DFT results

compound  system  theory  remark  NQCC C_Q for Ga-71 [MHz]  quadrupolar asymmetry parameter η$_{Q}$
amorphous InGaZnO4 of low density (4.75 g/cm³)  Ga atom (bonded to 4 O at 1.81 to 1.91 Å) (the 3rd highest in coupling of 3 such), defect-free, quenched sample 6  r2SCAN  such values missed their lab check; a learned potential made the glass  -15.4  0.72